First-principles data

According to r²SCAN, Sr2CdP2 (space group Cmc2_1, no. 36) has a lowest optical phonon at the zone centre (negative if imaginary) of 73.34 cm⁻¹.